Computed values

Al₂AuAgO₄ [P6̄m2], +3% strain applied along the [0001] axis | r²SCAN | wavenumber of the lowest-lying optical phonon at the Brillouin zone centre (negative if imaginary): 57.77 cm⁻¹ | directionally averaged lattice thermal conductivity κL at 300 K: 30.03 W m-1 K-1 | lattice thermal conductivity perpendicular to the c axis at 300 K: 35.47 W m-1 K-1 | lattice thermal conductivity in the c direction at 300 K: 19.13 W m-1 K-1 | average κL at 300 K (isotopically pure): 30.23 W m-1 K-1
Ti₂TaN₃ [R32] | MS-B86bl | volume: 10 A^3/atom
GaAgMg₂Se₄ [I4̄2m] | r²SCAN | static εr: 8
Ta5VSe4 [Cmmm] | rVV10 | Voigt–Reuss–Hill shear modulus: 37.71 GPa | E_Hill: 97.28 GPa | Γ-point frequency of the computational cell's topmost phonon branch: 301.7 cm⁻¹ | energy relative to the composition-weighted average of Ta₃Se₂ and V₃Se₂ in their I4/mmm forms: 6.790 meV per atom | Poisson's ratio (Hill): 0.290
InGaSSe [R3m], -2% biaxial strain in the (0001) plane | r2SCAN+D4 | calculated Eg: 1.5 eV
La₂Ge₂Se [R3̄m] | r²SCAN | wavenumber of the lowest-lying optical phonon at the Brillouin zone centre (negative if imaginary): 87.34 cm⁻¹
Ac₃K₂CsTe₆ [C2/m] | PBEsol | incompressibility: 25 GPa
GaAl3As3Sb [Cm] | PBEsol (remark: doubtful) | static εr: 13
Cu₂NiCo [I4̄m2] | r²SCAN | wavenumber of the lowest-lying optical phonon at the Brillouin zone centre (negative if imaginary): 183.3 cm⁻¹
CdCuSb [F-43m] | HSE12+SOC | DOS within ~0.2 eV of EF: 0.226 states/eV per atom | average Fermi velocity: 8.677 10⁵ m/s
DyKTe₂ [R3̄m] | SevenNet-l3i5 (machine-learned potential) | second-order elastic constant C44: 13.85 GPa | Poisson's ratio (Hill): 0.280 | longitudinal wave velocity of the polycrystalline aggregate: 2.957 km/s | shear sound speed (polycrystalline): 1.634 km/s | Debye characteristic temperature from elastic data: 163.8 K
MgLa2Al [Fm-3m] | r²SCAN | volume: 29 A^3/atom
V4IrAu [P4/mmm] | HSE06 | volume: 14 A^3/atom
Rb4Ta3NbO12 [Im-3m] | SevenNet-0 (machine-learned potential) | volume: 14 A^3/atom
Ca₂N₂F [C2/c], +2% equibiaxial strain in (001) | PET-OMat-S (machine-learned potential) (remark: without LO-TO splitting) | highest phonon wavenumber at q = 0 (without LO–TO splitting): 1196 cm⁻¹
ZrAg₃NaTe₄ [P4̄3m] | HSE06 | calculated Eg: 2.4 eV